Simulation summary

When Si-site Mg in 4H-silicon carbide [P63mc] (4H phase, 0 charge state, spin-1 state, on the Si k site, near-Cs symmetry) is calculated with r²SCAN on HSE06 geometries, the N↑ − N↓ summed over all C atoms is 1.86 electrons, the N↑ − N↓ summed over all Mg atoms is 0.09 electrons and the N↑ − N↓ summed over all Si atoms is 0.04 electrons.